Simulation summary

We ran r2SCAN meta-GGA on NiFe₂Si [Imm2] and found that its N(E) within ~0.4 eV of E_F is 0.451 states/eV per atom, its spin polarization ratio near the Fermi energy is -22.11 %, its maximum phonon frequency at Γ (simulation cell) is 337.8 1/cm and its max. atomic spin moment m_s is 2.923 Bohr magnetons.
When In₈AgCuAu₂ [I4/mmm] is calculated with HSE06 hybrid DFT, the N(E) within ~0.4 eV of E_F is 0.295 states/eV per atom, the maximum phonon frequency at Γ (simulation cell) is 159.4 1/cm and the formation energy referenced to the P4/mmm phases of AuCuIn₄ and AuAgIn₄ is 0.598 meV/atom.
When Ta₃CdB₈ [P6/mmm] is calculated with rev-vdW-DF2, the N(E) within ~0.4 eV of E_F is 0.266 states/eV per atom.
When PbSnHf₄As₆ [I-42m] (under biaxial strain of +1.6% in the (100) plane, other dimensions fixed) is calculated with r2SCAN meta-GGA (remark: doubtful), the N(E) within ~0.4 eV of E_F is 0.400 states/eV per atom and the total energy per atom referenced to zero strain is 8.598 meV/atom.
We ran LAK on Ta2NbOs3Rh6 [C2/m] and found that its N(E) within ~0.4 eV of E_F is 0.636 states/eV per atom.
When Ni₂MgP₂ [Fmmm] is calculated with DFT-LDA, the N(E) within ~0.4 eV of E_F is 0.406 states/eV per atom.
We ran HSE06 hybrid DFT on Ni₄Nb₄SiGe₃ [I4mm] (under uniaxial strain of +1.5% in the [110] direction) and found that its N(E) within ~0.4 eV of E_F is 0.566 states/eV per atom, its total energy per atom referenced to zero strain is 1.631 meV/atom and its uniaxial normal stress (compression negative) is 2.477 GPa.
We ran rSCAN on GaAlFe₆Si₄ [I4/mmm] and found that its N(E) within ~0.4 eV of E_F is 0.577 states/eV per atom.
When YC₂ [Fmmm] is calculated with optPBE-vdW, the N(E) within ~0.4 eV of E_F is 0.273 states/eV per atom.
When GeSn2 [P3m1] (+3% uniaxial strain along [0001]) is calculated with vdW-DF-cx, the N(E) within ~0.4 eV of E_F is 0.165 states/eV per atom.
When Li₄LuLa₃O₄ [I4mm] (with the lattice vectors of La₃LuAg₄O₄) is calculated with AM05, the N(E) within ~0.4 eV of E_F is 0.469 states/eV per atom.
We ran AM05 on AgCoLaSi₂ [F222] and found that its N(E) within ~0.4 eV of E_F is 0.732 states/eV per atom, its spin polarization ratio near the Fermi energy is -38.16 % and its max. atomic spin moment m_s is 1.025 Bohr magnetons.
We ran r2SCAN+rVV10 on ZrSnHfSe₅Te [Cm] and found that its N(E) within ~0.4 eV of E_F is 0.146 states/eV per atom.
When A15 AuZr₃ [Pm-3n] is calculated with r2SCAN+D3(BJ), the N(E) within ~0.4 eV of E_F is 0.931 states/eV per atom.
When Al3InNPAs2 [Amm2] is calculated with r2SCAN meta-GGA, the N(E) within ~0.4 eV of E_F is 0.133 states/eV per atom.
We ran HISS on ordered Nb₂Te₀.₇₅Se₀.₂₅ [I4mm] and found that its N(E) within ~0.4 eV of E_F is 0.485 states/eV per atom.